PET-MAD-S 1.6 (machine-learned potential) gives trigonal HfSnPtS6 (space group P-31m) (remark: doubtful: it includes the strain energy of another functional's geometry) an energy relative to the ordered P312 structure of -10.06 meV per atom.
PBEsol gives trigonal CuPdAu7 (space group P-31m) (remark: doubtful) an energy relative to the ordered P312 structure of 7.094 meV per atom.
PBEsol predicts that BaVAsO6 (space group P-31m) has an energy relative to the ordered P312 structure of -20.46 meV per atom and a directionally averaged hole effective mass (harmonic mean) of 1.308 mₑ.
BLYP predicts that CsYMnCl6 (space group P-31m) (remark: doubtful: it includes the strain energy of another functional's geometry) has an energy relative to the ordered P312 structure of 76.46 meV per atom.
BEEF-vdW gives trigonal BaRhBiO6 (space group P-31m) (remark: doubtful: it includes the strain energy of another functional's geometry) an energy relative to the ordered P312 structure of 3.972 meV per atom.
r²SCAN-L gives trigonal MgTlO6Br (space group P-31m) an energy relative to the ordered P312 structure of 286.0 meV per atom.
PBEsol predicts that TlRuCrO6 (space group P-31m) (remark: doubtful) has an energy relative to the ordered P312 structure of -6.526 meV per atom.
vdW-DF2 gives LiMnIrO6 (space group P-31m) (remark: doubtful: it includes the strain energy of another functional's geometry) an energy relative to the ordered P312 structure of 50.64 meV per atom.
r²SCAN predicts that trigonal RbLiPtF6 (space group P-31c) has an energy relative to the ordered P312 structure of 0.033 meV per atom.
rSCAN gives YZrSbO6 (space group P-31c) (remark: doubtful: it includes the strain energy of another functional's geometry) an energy relative to the ordered P312 structure of -3.101 meV per atom.
LDA gives trigonal LaPtSbO6 (space group P-31m) (remark: doubtful: it includes the strain energy of another functional's geometry) an energy relative to the ordered P312 structure of 55.47 meV per atom.
LDA gives trigonal Na2TeF6 (space group P-31m) (P-31m order with 67% unlike pairs) an energy relative to the ordered P312 structure of -25.49 meV per atom.
mBEEF gives trigonal SrCuO6I (space group P-31m) (remark: doubtful: it includes the strain energy of another functional's geometry) an energy relative to the ordered P312 structure of 391.2 meV per atom.
mBEEF predicts that trigonal FePbTeO6 (space group P-31c) (remark: doubtful: it includes the strain energy of another functional's geometry) has an energy relative to the ordered P312 structure of -1.023 meV per atom.
LDA predicts that trigonal KNiRhCl6 (space group P-31c) (remark: doubtful: it includes the strain energy of another functional's geometry) has an energy relative to the ordered P312 structure of -0.055 meV per atom.
HSE06 gives TlMgSbBr6 (space group P-31m) an energy relative to the ordered P312 structure of 36.40 meV per atom.